Computed values

A Xe atom (no bond to the surface) of reacted XeF2 (split into Xe (with no bond to the surface) and 2 × F (on Mg)) on bare MgO (100) substrate (coverage 0.71 per nm²) was studied in r2SCAN ΔSCF on r2SCAN+rVV10 geometries (remark: its lab check passed, but had no case like this; other products may be lower), where its E$_B$(Xe 3d5/2) (adsorbate-free surface E$_{vac}$ = 0, calibrated to one experimental line) equals 675.17 eV.